DFT results

According to r²SCAN, SrNi2Ga2(100) surface (P4/nmm, no. 129) (8.4 Å thick layer) has an average DOS within approximately ±0.2 eV of the Fermi level of 0.540 states/eV per atom.

According to vdW-DF3-opt2, Ca10N4SeS3 (P1, no. 1) has an electron band mass of 0.33 m_e.

According to PBEsol, IrAlO4 (Cmmm, no. 65) has a Debye temperature from elastic constants of 599.5 K.

According to r²SCAN, the neutral In vacancy (V_In) (site 1 of 4) in MgY2In9 (P4/mmm, no. 123) (calculated in a cell of 24 atoms) has an avg. 1NN radial relaxation around the defect (+ outward, − inward) of -0.067 Å and a maximum host-atom displacement Δr_max of 0.161 Å.